1. RaSn₂P₂ (space group #105), element: Ra: PBEsol, harmonic DFT-PBEsol per-axis ⟨u²⟩^(1/2) of Ra at T = 298 K 0.151 angstrom
2. rhombohedral lanthanum chromium oxide: r2SCAN+U+rVV10 magnetic moment per atom 0.00 μ_B/atom
3. tin(II) sulfide (SnS) (space group #11): vdW-DF-cx magnetic moment per atom 0.00 μ_B/atom
4. Hg₂Cd (space group #139): r2SCAN, from the optical spectrum free-carrier plasma energy 7.80 eV